Simulation summary

tetragonal Sr3AsClBr2 (P4/mmm)
functional: LDA
elastic modulus C13: 8.88 GPa
elastic modulus C33: 92.94 GPa
elastic modulus C44: 14.11 GPa
Poisson's ratio (Voigt–Reuss–Hill average): 0.250
polycrystalline longitudinal sound velocity: 4.138 km s⁻¹
S-wave velocity of the polycrystalline material: 2.389 km s⁻¹

rhombohedral Ag3K3Sb2 (R-3m)
functional: r²SCAN
remark: doubtful
orientationally averaged effective hole mass (harmonic average): 0.660 m_e

Ca2ZnAl (Cmcm)
functional: LDA
density of states within about 0.2 eV of the Fermi energy: 0.668 states/eV per atom

cubic CuNb3N (Pm-3m), keeping the Nb3AuN lattice
functional: LDA
density of states within about 0.2 eV of the Fermi energy: 0.888 states/eV per atom